Calculated properties

We ran PBEsol on SnPbSSe (space group R3m, #160) and found that its shear modulus (Hill average) is 32.23 GPa, its Young's modulus (Hill average) is 81.45 GPa, its elastic constant C11 is 98.18 GPa, its elastic constant C12 is 29.37 GPa, its elastic constant C13 is 44.82 GPa and its elastic constant C33 is 82.89 GPa.